C dangling bond (backed by three Si) near the interface of nitrided SiO2 on 4H-SiC(11-20), 0.8 Å into the 4H-SiC from interface 2 / HSE06 (remark: one site in one model; this method missed its lab check) / C1̄3 Fermi contact hyperfine constant A_iso of the most spin-polarized atom, charge state 0: 99.2 MHz